PtTe (Fm-3m)
functional: PET-OMat-S (machine-learned potential)
E_form: -0.18 eV atom⁻¹

ThSbTe (P4/nmm)
functional: PET-OMat-S (machine-learned potential)
E_form: -1.05 eV atom⁻¹

Co5Rh (Pmm2)
functional: optB88-vdW
remark: doubtful: it includes the strain energy of another functional's geometry
E_form: 0.04 eV atom⁻¹

Cr4ZnSiC2 (P-6m2)
functional: DFT (PBEsol)
E_form: -0.17 eV atom⁻¹

Zr3NiGe3 (C2/m)
functional: DFT (PBE)
E_form: -0.80 eV atom⁻¹

Fe3Co2Ni3 (P-4m2)
functional: DFT (r2SCAN)
remark: doubtful: it includes the strain energy of another functional's geometry
E_form: -0.06 eV atom⁻¹

HfPd5 (F-43m)
functional: SevenNet-0 (machine-learned potential)
E_form: -0.46 eV atom⁻¹

PbSiGe2 (P3m1)
functional: DFT (PBEsol)
E_form: 0.27 eV atom⁻¹

Sr2HfTaO6 (C2/m)
functional: DFT (r2SCAN)
remark: doubtful: it includes the strain energy of another functional's geometry
E_form: -3.42 eV atom⁻¹

pyrochlore Sb2Pb2O7
functional: DFT (r2SCAN)
E_form: -1.48 eV atom⁻¹

Zn2SbBr (R-3m)
functional: DFT (PBE)
E_form: -0.15 eV atom⁻¹

Ta2Se3 (P2_1/m)
functional: DFT (r2SCAN)
E_form: -0.84 eV atom⁻¹

HfTaSi (Ima2)
functional: PET-OMAD-S (machine-learned potential)
E_form: -0.70 eV atom⁻¹

Li2SnF6 (lithium hexafluorostannate) (P-31m)
functional: SevenNet-0 (machine-learned potential)
E_form: -2.72 eV atom⁻¹

WMoO4 (P-6m2)
functional: DFT (PBE)
remark: doubtful: it includes the strain energy of another functional's geometry
E_form: -1.90 eV atom⁻¹

CuVO2F2 (P2_1/c)
functional: PBE+U
E_form: -2.15 eV atom⁻¹

WMoS4 (Pm)
functional: DFT-LDA
E_form: -0.94 eV atom⁻¹

Sn3Ge4Si3 (Cm)
functional: DFT (PBEsol)
E_form: 0.07 eV atom⁻¹

CsFeAs3O9 (P-6c2)
functional: PBE+U
E_form: -1.71 eV atom⁻¹

ZrTaSiGe (Pmm2)
functional: DFT (PBE)
remark: doubtful: it includes the strain energy of another functional's geometry
E_form: -0.32 eV atom⁻¹

Ba2CoReO6 (Fm-3m)
functional: DFT (PBE)
E_form: -2.04 eV atom⁻¹

SnPb3CGe3 (Cm)
functional: DFT (PBE)
E_form: 0.51 eV atom⁻¹

MgSiN2 (magnesium silicon nitride) (P3m1)
functional: DFT-LDA
E_form: -1.12 eV atom⁻¹

In5GaP2As4 (Cm)
functional: DFT (PBEsol)
remark: doubtful: it includes the strain energy of another functional's geometry
E_form: -0.20 eV atom⁻¹